{"formula": "CsLi2AcBi2", "sg": "P-3m1", "xc": "r²SCAN+rVV10 shifted to the HSE06 gap", "theoretical energy difference ΔE (absorption onset minus band gap) [eV]": 0.33, "photon energy hν at the 10 per micron onset of direct absorption [eV]": 1.82, "direct optical absorption coefficient α at λ = 589 nm [per μm]": 41, "limiting efficiency of a 0.5-micrometre-thick solar cell based on the direct absorption spectrum [%]": 24.4}
{"formula": "RbCuIn2Br8", "sg": "R-3, No. 148", "xc": "r²SCAN+rVV10 shifted to the HSE06 gap", "theoretical energy difference ΔE (absorption onset minus band gap) [eV]": 0.52, "photon energy hν at the 10 per micron onset of direct absorption [eV]": 3.36, "direct optical absorption coefficient α at λ = 589 nm [per μm]": 0.00, "limiting efficiency of a 0.5-micrometre-thick solar cell based on the direct absorption spectrum [%]": 4.8}
{"formula": "Sr2ScPt4Zn3", "sg": "P-4m2, No. 115", "xc": "DFT (r2SCAN)", "main component Vzz of the EFG tensor at Sr [×10²¹ V/m²]": 0.75, "quadrupole asymmetry parameter for strontium": 0.89, "Sr quadrupolar coupling constant CQ (absolute value) [MHz]": 5.55, "highest Sr NQR frequency [MHz]": 0.864, "main component Vzz of the EFG tensor at Sc [×10²¹ V/m²]": 1.86, "quadrupole asymmetry parameter for scandium": 0.00}
{"formula": "Y4Ag2In5", "sg": "P2/m", "xc": "DFT (r2SCAN)", "K0 [GPa]": 64}
{"formula": "Ba2SrNbO6", "sg": "P2_1/c, No. 14", "xc": "DFT (r2SCAN)", "ρ × λ (worst axis) [×10⁻¹⁶ Ω m²]": 163, "degree of spin polarization of the current [%]": -100}
{"formula": "NaSr2", "sg": "I4/mmm, No. 139", "xc": "DFT (r2SCAN)", "mean atoms-in-molecules (AIM) charge on Na [e]": 0.28, "mean atoms-in-molecules (AIM) charge on Sr [e]": -0.14}
{"formula": "Tl3UF8", "sg": "I4/mmm, No. 139", "xc": "r²SCAN+U", "thallium 6s occupation number per atom": 1.9, "centroid of the occupied Tl 6s PDOS (E_VBM = 0) [eV]": -2.49, "thallium 6p occupation number per atom": 0.4, "centroid of the occupied Tl 6p PDOS (E_VBM = 0) [eV]": -4.01, "uranium 6d occupation number per atom": 1.3, "centroid of the occupied U 6d PDOS (E_VBM = 0) [eV]": -4.94}
{"formula": "Na2PbUCl8", "sg": "P2/m, No. 10", "xc": "r²SCAN+U", "volume [Å³ per atom]": 30}
{"formula": "Cs2RbVO4", "sg": "P21/m", "xc": "DFT (r2SCAN)", "E_above_hull [meV per atom]": 4, "cohesive energy [eV per atom]": 4.62, "density [g/cm3]": 4.24}
{"formula": "Na3OsO4", "sg": "P2/c, No. 13", "xc": "DFT (r2SCAN)", "cohesive energy Ec including the spin-orbit interaction [eV per atom]": 4.40}
{"formula": "Ca4PdAu", "sg": "P4/mmm, No. 123", "xc": "DFT (r2SCAN)", "small-sphere absorption in water over the 400–700 nm range [μm²/μm³]": 59, "small-sphere absorption in water over the 700–1350 nm range [μm²/μm³]": 5.2}
{"formula": "MgAg6Al", "sg": "P4/mmm, No. 123", "xc": "DFT (r2SCAN)", "second-order elastic constant C11 [GPa]": 157, "second-order elastic constant C12 [GPa]": 49.4, "second-order elastic constant C13 [GPa]": 91.1, "second-order elastic constant C33 [GPa]": 116, "second-order elastic constant C44 [GPa]": 50.4, "second-order elastic constant C66 [GPa]": 10.2}